Simulation summary

Formula  System  Method  Shortest neodymium bond at the most stable domain-wall position [Å]  QB(Nd), lowest-energy site at the wall [e]  d_min(Nd) in the preferred domain [Å]  Bader charge of Nd in its preferred domain [e]
neodymium substituting for aluminum at the 180-degree domain wall on (11-20) in wurtzite AlN  armchair-type inversion boundary, defect charge 0, wall area per defect 107 Å²  r2SCAN+rVV10  2.23  1.84  2.23  1.84